Computed values

(101) face of α-cristobalite (SiO₂) bearing 4.9 single silanols (≡Si–OH) per square nanometre, reaction O-Sn(OMe)3* + H2O → O-Sn(OH)(OMe)2* + MeOH (co-reactant's ligand exchange; following O-H* + Sn(OMe)4 → O-Sn(OMe)3* + MeOH; the grafted Sn is bonded to one O and one OH of the surface), 1.63 nm² cell | r2SCAN+rVV10 (remark: this method missed its lab check on barriers) | barrier height ΔE‡ referenced to the adsorbed reactant state 0.35 eV | energy of the transition state with respect to the infinitely separated reactants -0.63 eV | reverse activation energy relative to the adsorbed products 0.35 eV | effective activation barrier E_eff (maximum height of any state above any preceding state, desorption included) 1.04 eV
Cl-terminated Ge(001)-(2×1) except at the reaction site, reaction SiHCl3(g) → SiCl3* + H* (dissociative adsorption) at the two atoms of one dimer (bare Ge and bare Ge), 2.56 nm² cell | RPBE//r2SCAN+rVV10 (remark: r2SCAN+rVV10 missed its lab check on barriers) | forward reaction barrier from the adsorbed state 1.24 eV | TS energy vs. separated reactants 1.36 eV | barrier for the reverse reaction 1.57 eV | overall reaction barrier, maximum energy rise from any state to a subsequent state 1.36 eV